First-principles data

Q: What does LAK with a full core hole on r2SCAN geometries give for an O atom (neighbours Ga at 1.86 Å (which has 4 O), Ga at 1.88 Å (5 O), Ga at 2.10 Å (5 O)) in amorphous ternary oxide containing indium and gallium in a mole ratio of 1 to 5 (pristine, quenched model 2, 1 eV broadening, energies calibrated against the measured ZnO peak) (remark: not checked against measurements; a learned potential made the glass)?
A: The O K-edge absorption intensity at the top of peak 1 of 3 (as a cross section) is 1.34 Mb, the absolute height of the 2nd of 3 peaks in the oxygen K-edge absorption spectrum is 0.70 Mb and the O K-edge XAS peak height (absolute cross section, 3rd of 3 peaks) is 0.49 Mb.

Task: estimate the r2SCAN with half a core hole result for an O atom (neighbours Ga at 1.84 Å (which has 4 O), Ga at 2.08 Å (5 O), In at 2.11 Å (6 O)) in amorphous In-Ga oxide (In:Ga = 1:2) (defect-free, quenched sample 7, 1 eV broadening, energy scale calibrated to ZnO's measured peak) (remark: not checked against measurements; a learned potential made the glass).
Answer: O K-edge absorption intensity at the top of peak 1 of 3 (as a cross section) 1.35 Mb, absolute height of the 2nd of 3 peaks in the oxygen K-edge absorption spectrum 0.89 Mb and O K-edge XAS peak height (absolute cross section, 3rd of 3 peaks) 0.72 Mb

Q: What does r2SCAN with half a core hole give for an O atom (neighbours Ga at 1.83 Å (which has 5 O), Ga at 1.84 Å (4 O), Zn at 2.11 Å (5 O)) in amorphous ternary oxide containing gallium and zinc in a mole ratio of 5 to 1 (pristine, quenched model 3, 1 eV broadening, energies calibrated against the measured ZnO peak) (remark: not checked against measurements; a learned potential made the glass)?
A: The O K-edge XAS cross section at the maximum of the sole peak is 1.23 Mb.

Q: What does r2SCAN with a full core hole give for an O atom (of a hydroxyl; neighbours Zn at 2.01 Å (which has 4 O), Zn at 2.06 Å (4 O), Zn at 2.10 Å (4 O); H at 0.968 Å; 0.97 Å from the defect) at interstitial H (charge +1; as a hydroxyl; nearest metals Zn at 2.6 Å, Zn at 2.6 Å, Zn at 2.7 Å, Zn at 3.1 Å and Ga at 3.4 Å) in amorphous ternary oxide containing gallium and zinc in a mole ratio of 1 to 5 (convolved with a 1 eV broadening function, energies calibrated on the observed peak of ZnO) (remark: not checked against measurements; a learned potential made the glass; includes a lasting rearrangement of the glass)?
A: The O K-edge absorption intensity at the top of peak 1 of 3 (as a cross section) is 1.49 Mb, the absolute height of the 2nd of 3 peaks in the oxygen K-edge absorption spectrum is 0.79 Mb and the O K-edge XAS peak height (absolute cross section, 3rd of 3 peaks) is 0.57 Mb.

Task: estimate the r2SCAN with half a core hole result for an O atom (neighbours Ga at 1.87 Å (which has 4 O), Ga at 1.92 Å (5 O), Ga at 2.01 Å (5 O)) in amorphous ternary oxide containing indium and gallium in a mole ratio of 1 to 1 (pristine, quenched model 7, 1 eV broadening, energies calibrated against the measured ZnO peak) (remark: not checked against measurements; a learned potential made the glass).
Answer: O K-edge absorption intensity at the top of peak 1 of 3 (as a cross section) 1.22 Mb, absolute height of the 2nd of 3 peaks in the oxygen K-edge absorption spectrum 1.04 Mb and O K-edge XAS peak height (absolute cross section, 3rd of 3 peaks) 1.03 Mb

Task: estimate the r2SCAN with a full core hole result for an O atom (neighbours Zn at 2.11 Å (which has 5 O), In at 2.15 Å (5 O), In at 2.19 Å (6 O), In at 2.25 Å (6 O)) in amorphous ternary oxide containing indium and zinc in a mole ratio of 1 to 5 (defect-free cell from quench 1, reconstructed into a lower-energy geometry, 1 eV spectral smearing, energy scale anchored to the experimental peak of ZnO) (remark: not checked against measurements; a learned potential made the glass).
Answer: O K-edge absorption intensity at the top of peak 1 of 3 (as a cross section) 1.05 Mb, absolute height of the 2nd of 3 peaks in the oxygen K-edge absorption spectrum 0.82 Mb and O K-edge XAS peak height (absolute cross section, 3rd of 3 peaks) 0.54 Mb

Q: What does LAK with a full core hole on r2SCAN geometries give for an O atom (neighbours Ga at 1.85 Å (which has 4 O), Ga at 1.85 Å (4 O), Zn at 2.02 Å (4 O)) in amorphous Ga-Zn oxide (Ga:Zn = 2:1) (defect-free, quenched sample 4, 1 eV broadening, energy scale calibrated to ZnO's measured peak) (remark: not checked against measurements; a learned potential made the glass)?
A: The O K-edge absorption intensity at the top of peak 1 of 3 (as a cross section) is 1.01 Mb, the absolute height of the 2nd of 3 peaks in the oxygen K-edge absorption spectrum is 0.95 Mb and the O K-edge XAS peak height (absolute cross section, 3rd of 3 peaks) is 0.41 Mb.

Task: estimate the LAK with a full core hole on r2SCAN geometries result for an O atom (neighbours Ga at 1.77 Å (which has 3 O), Zn at 1.98 Å (4 O), Zn at 2.04 Å (4 O); 3.35 Å from the defect) at an O vacancy (charge +2; the missing O was bonded to 1 Ga and 2 Zn; nearest metals Zn at 1.7 Å, Ga at 2.6 Å, Zn at 3.1 Å, Zn at 3.2 Å and Ga at 3.3 Å) in amorphous ternary oxide containing gallium and zinc in a mole ratio of 1 to 2 (convolved with a 1 eV broadening function, energies calibrated on the observed peak of ZnO) (remark: not checked against measurements; a learned potential made the glass).
Answer: O K-edge absorption intensity at the top of peak 1 of 5 (as a cross section) 0.45 Mb, absolute height of the 2nd of 5 peaks in the oxygen K-edge absorption spectrum 0.87 Mb, O K-edge XAS peak height (absolute cross section, 3rd of 5 peaks) 0.87 Mb, oxygen K-edge X-ray absorption cross section at peak 4 of 5 0.43 Mb and oxygen K-edge X-ray absorption cross section at peak 5 of 5 0.39 Mb

Task: estimate the r2SCAN with half a core hole result for an O atom (neighbours Zn at 1.96 Å (which has 4 O), In at 2.12 Å (6 O), In at 2.22 Å (6 O), In at 2.32 Å (5 O); 2.15 Å from the defect) at an O vacancy (charge 0; the missing O was bonded to 3 In and 1 Zn; nearest metals In at 1.8 Å, Zn at 2.1 Å, In at 2.3 Å, In at 2.3 Å and Ga at 3.3 Å) in a-InGaZnO (In:Ga:Zn = 2:1:1) (convolved with a 1 eV broadening function, energies calibrated on the observed peak of ZnO) (remark: not checked against measurements; a learned potential made the glass).
Answer: O K-edge absorption intensity at the top of peak 1 of 3 (as a cross section) 1.05 Mb, absolute height of the 2nd of 3 peaks in the oxygen K-edge absorption spectrum 0.85 Mb and O K-edge XAS peak height (absolute cross section, 3rd of 3 peaks) 0.47 Mb

Q: What does r2SCAN with half a core hole give for an O atom (neighbours Ga at 1.86 Å (which has 4 O), Zn at 1.95 Å (4 O), Zn at 1.97 Å (4 O)) in a-InGaZnO (In:Ga:Zn = 2:2:1) (pristine, quenched model 5, 1 eV broadening, energies calibrated against the measured ZnO peak) (remark: not checked against measurements; a learned potential made the glass)?
A: The O K-edge absorption intensity at the top of peak 1 of 2 (as a cross section) is 1.01 Mb and the absolute height of the 2nd of 2 peaks in the oxygen K-edge absorption spectrum is 1.20 Mb.

Q: What does r2SCAN with half a core hole give for an O atom (neighbours Ga at 1.85 Å (which has 4 O), In at 2.14 Å (5 O), In at 2.18 Å (5 O); 2.61 Å from the defect) at an O vacancy (charge 0; the missing O was bonded to 3 In and 1 Ga; nearest metals In at 1.5 Å, In at 2.4 Å, Ga at 2.5 Å, In at 2.6 Å and In at 2.8 Å) in amorphous ternary oxide containing indium and gallium in a mole ratio of 3 to 1 (convolved with a 1 eV broadening function, energies calibrated on the observed peak of ZnO) (remark: not checked against measurements; a learned potential made the glass; it may ionize in a larger cell; includes a lasting rearrangement of the glass)?
A: The O K-edge absorption intensity at the top of peak 1 of 6 (as a cross section) is 1.01 Mb, the absolute height of the 2nd of 6 peaks in the oxygen K-edge absorption spectrum is 0.95 Mb, the O K-edge XAS peak height (absolute cross section, 3rd of 6 peaks) is 0.92 Mb, the oxygen K-edge X-ray absorption cross section at peak 4 of 6 is 0.85 Mb, the oxygen K-edge X-ray absorption cross section at peak 5 of 6 is 0.61 Mb and the oxygen K-edge X-ray absorption cross section at peak 6 of 6 is 0.48 Mb.

Task: estimate the r2SCAN with half a core hole result for an O atom (of a hydroxyl; neighbours In at 2.17 Å (which has 5 O), In at 2.26 Å (6 O), Zn at 2.26 Å (5 O); H at 0.971 Å; 0.97 Å from the defect) at interstitial H (charge +1; as a hydroxyl; nearest metals In at 2.6 Å, Zn at 2.7 Å, In at 2.8 Å, Zn at 2.9 Å and In at 3.0 Å) in a-InGaZnO (In:Ga:Zn = 1:2:1) (convolved with a 1 eV broadening function, energies calibrated on the observed peak of ZnO) (remark: not checked against measurements; a learned potential made the glass).
Answer: O K-edge XAS cross section at the maximum of the sole peak 1.23 Mb

Task: estimate the LAK with a full core hole on r2SCAN geometries result for an O atom (neighbours Ga at 1.83 Å (which has 5 O), Ga at 1.93 Å (6 O), Zn at 2.10 Å (4 O), Ga at 2.12 Å (5 O); 3.88 Å from the defect) at an O vacancy (charge +2; the missing O was bonded to 1 In, 1 Ga and 1 Zn; nearest metals Zn at 2.2 Å, In at 2.4 Å, Ga at 2.7 Å, Ga at 3.2 Å and Ga at 3.8 Å) in a-InGaZnO (In:Ga:Zn = 1:4:1) (convolved with a 1 eV broadening function, energies calibrated on the observed peak of ZnO) (remark: not checked against measurements; a learned potential made the glass).
Answer: O K-edge absorption intensity at the top of peak 1 of 3 (as a cross section) 1.08 Mb, absolute height of the 2nd of 3 peaks in the oxygen K-edge absorption spectrum 0.71 Mb and O K-edge XAS peak height (absolute cross section, 3rd of 3 peaks) 0.58 Mb

Q: What does r2SCAN with a full core hole give for an O atom (neighbours Ga at 1.88 Å (which has 5 O), In at 2.19 Å (6 O), In at 2.22 Å (6 O), In at 2.29 Å (6 O)) in a-InGaZnO (In:Ga:Zn = 2:1:3) (pristine, quenched model 5, 1 eV broadening, energies calibrated against the measured ZnO peak) (remark: not checked against measurements; a learned potential made the glass)?
A: The O K-edge absorption intensity at the top of peak 1 of 2 (as a cross section) is 1.19 Mb and the absolute height of the 2nd of 2 peaks in the oxygen K-edge absorption spectrum is 0.87 Mb.

Task: estimate the LAK with a full core hole on r2SCAN geometries result for an O atom (neighbours Ga at 1.82 Å (which has 4 O), Zn at 2.04 Å (4 O), In at 2.15 Å (5 O); 4.0 Å from the defect) at an O vacancy (charge 0; the missing O was bonded to 2 In and 1 Zn; nearest metals Zn at 1.6 Å, In at 1.9 Å, In at 1.9 Å, Ga at 3.3 Å and Zn at 3.6 Å) in amorphous InGaZnO4 (cooled at 3 K/ps) (1 eV broadening, energy scale calibrated to ZnO's measured peak) (remark: not checked against measurements; a learned potential made the glass).
Answer: O K-edge XAS cross section at the maximum of the sole peak 0.93 Mb

Task: estimate the r2SCAN with half a core hole result for an O atom (neighbours In at 2.09 Å (which has 5 O), In at 2.13 Å (5 O), In at 2.22 Å (6 O), In at 2.60 Å (6 O)) in a-InGaZnO (In:Ga:Zn = 10:1:1) (pristine, quenched model 6, 1 eV broadening, energies calibrated against the measured ZnO peak) (remark: not checked against measurements; a learned potential made the glass).
Answer: O K-edge absorption intensity at the top of peak 1 of 3 (as a cross section) 0.83 Mb, absolute height of the 2nd of 3 peaks in the oxygen K-edge absorption spectrum 1.02 Mb and O K-edge XAS peak height (absolute cross section, 3rd of 3 peaks) 1.22 Mb

Task: estimate the LAK with a full core hole on r2SCAN geometries result for an O atom (neighbours Zn at 1.89 Å (which has 3 O), Zn at 1.99 Å (5 O), Zn at 2.00 Å (4 O), In at 2.23 Å (5 O)) in a-InGaZnO (In:Ga:Zn = 1:3:6) (pristine, quenched model 5, 1 eV broadening, energies calibrated against the measured ZnO peak) (remark: not checked against measurements; a learned potential made the glass).
Answer: O K-edge absorption intensity at the top of peak 1 of 3 (as a cross section) 0.73 Mb, absolute height of the 2nd of 3 peaks in the oxygen K-edge absorption spectrum 0.91 Mb and O K-edge XAS peak height (absolute cross section, 3rd of 3 peaks) 0.80 Mb

Q: What does r2SCAN with a full core hole give for an O atom (neighbours Zn at 1.86 Å (which has 4 O), In at 2.07 Å (5 O), In at 2.09 Å (5 O); 1.98 Å from the defect) at an O vacancy (charge +2; the missing O was bonded to 2 In, 1 Ga and 1 Zn; nearest metals In at 2.5 Å, Zn at 2.5 Å, In at 2.6 Å, Ga at 3.1 Å and Ga at 3.1 Å) in a-InGaZnO (In:Ga:Zn = 3:2:1) (convolved with a 1 eV broadening function, energies calibrated on the observed peak of ZnO) (remark: not checked against measurements; a learned potential made the glass)?
A: The O K-edge absorption intensity at the top of peak 1 of 3 (as a cross section) is 1.12 Mb, the absolute height of the 2nd of 3 peaks in the oxygen K-edge absorption spectrum is 0.98 Mb and the O K-edge XAS peak height (absolute cross section, 3rd of 3 peaks) is 0.34 Mb.

Task: estimate the r2SCAN with a full core hole result for an O atom (neighbours Ga at 1.93 Å (which has 4 O), Ga at 1.94 Å (4 O), Ga at 1.97 Å (4 O), Zn at 2.20 Å (4 O); 1.89 Å from the defect) at an O vacancy (charge +2; the missing O was bonded to 2 Ga and 1 Zn; nearest metals Ga at 1.7 Å, Ga at 2.0 Å, Zn at 2.3 Å, Ga at 2.6 Å and Ga at 2.7 Å) in amorphous ternary oxide containing gallium and zinc in a mole ratio of 1 to 1 (convolved with a 1 eV broadening function, energies calibrated on the observed peak of ZnO) (remark: not checked against measurements; a learned potential made the glass).
Answer: O K-edge absorption intensity at the top of peak 1 of 3 (as a cross section) 1.36 Mb, absolute height of the 2nd of 3 peaks in the oxygen K-edge absorption spectrum 1.14 Mb and O K-edge XAS peak height (absolute cross section, 3rd of 3 peaks) 0.50 Mb

Task: estimate the r2SCAN with a full core hole result for an O atom (neighbours In at 2.07 Å (which has 5 O), In at 2.10 Å (5 O), In at 2.13 Å (5 O); 2.63 Å from the defect) at an O vacancy (charge 0; the missing O was bonded to 3 In and 1 Zn; nearest metals In at 1.6 Å, In at 2.1 Å, In at 2.4 Å, Zn at 2.7 Å and In at 3.7 Å) in amorphous ternary oxide containing indium and zinc in a mole ratio of 2 to 1 (convolved with a 1 eV broadening function, energies calibrated on the observed peak of ZnO) (remark: not checked against measurements; a learned potential made the glass; it may ionize in a larger cell).
Answer: O K-edge absorption intensity at the top of peak 1 of 3 (as a cross section) 1.00 Mb, absolute height of the 2nd of 3 peaks in the oxygen K-edge absorption spectrum 0.69 Mb and O K-edge XAS peak height (absolute cross section, 3rd of 3 peaks) 0.42 Mb

Task: estimate the r2SCAN with a full core hole result for an O atom (neighbours Zn at 1.86 Å (which has 4 O), Zn at 2.00 Å (4 O), Zn at 2.02 Å (5 O), In at 2.09 Å (5 O)) in amorphous ternary oxide containing indium and zinc in a mole ratio of 1 to 1 (pristine, quenched model 6, 1 eV broadening, energies calibrated against the measured ZnO peak) (remark: not checked against measurements; a learned potential made the glass).
Answer: O K-edge absorption intensity at the top of peak 1 of 2 (as a cross section) 1.12 Mb and absolute height of the 2nd of 2 peaks in the oxygen K-edge absorption spectrum 0.90 Mb

Task: estimate the r2SCAN with a full core hole result for the mean spectrum of 8 random O atoms in amorphous In-Zn oxide (In:Zn = 1:2) (defect-free, quenched sample 3, 1 eV broadening, energy scale calibrated to ZnO's measured peak) (remark: not checked against measurements; a learned potential made the glass).
Answer: O K-edge absorption intensity at the top of peak 1 of 2 (as a cross section) 1.01 Mb and absolute height of the 2nd of 2 peaks in the oxygen K-edge absorption spectrum 0.72 Mb

Task: estimate the r2SCAN with half a core hole result for an O atom (neighbours Zn at 1.98 Å (which has 4 O), Zn at 2.07 Å (4 O), In at 2.14 Å (6 O), In at 2.24 Å (5 O)) in amorphous In-Ga-Zn oxide (In:Ga:Zn = 1:1:2) (defect-free, quenched sample 6, 1 eV broadening, energy scale calibrated to ZnO's measured peak) (remark: not checked against measurements; a learned potential made the glass).
Answer: O K-edge absorption intensity at the top of peak 1 of 3 (as a cross section) 0.86 Mb, absolute height of the 2nd of 3 peaks in the oxygen K-edge absorption spectrum 1.09 Mb and O K-edge XAS peak height (absolute cross section, 3rd of 3 peaks) 0.47 Mb

Q: What does r2SCAN with half a core hole give for an O atom (neighbours Zn at 2.00 Å (which has 4 O), In at 2.14 Å (5 O), In at 2.19 Å (5 O), In at 2.23 Å (7 O)) in amorphous ternary oxide containing indium and zinc in a mole ratio of 5 to 1 (pristine, quenched model 3, 1 eV broadening, energies calibrated against the measured ZnO peak) (remark: not checked against measurements; a learned potential made the glass)?
A: The O K-edge absorption intensity at the top of peak 1 of 4 (as a cross section) is 1.10 Mb, the absolute height of the 2nd of 4 peaks in the oxygen K-edge absorption spectrum is 0.90 Mb, the O K-edge XAS peak height (absolute cross section, 3rd of 4 peaks) is 1.00 Mb and the oxygen K-edge X-ray absorption cross section at peak 4 of 4 is 0.48 Mb.